Within DD-PBE0 on HSE06 geometries, substitutional carbon on the oxygen site complexed with substitutional sulfur on the oxygen site (C_{O}–S_{O}) in monoclinic HfO₂ (P2₁/c) (charge +1, spin 1/2, on the O site with 3 Hf at a mean 2.08 Å and the O site with 3 Hf at a mean 2.08 Å, about C1 symmetry, nucleus: Hf with 6 O at 2.03 to 2.27 Å, 1 C at 2.25 Å and 1 S at 3.22 Å, 2.25 Å from the atom with the most spin) (remark: the isotropic part lacks core polarization) is found to have an isotropic ¹⁷⁷Hf hyperfine coupling a of 18.4 MHz and an axial ¹⁷⁷Hf hyperfine coupling b (A∥ = a + 2b) of 3.16 MHz.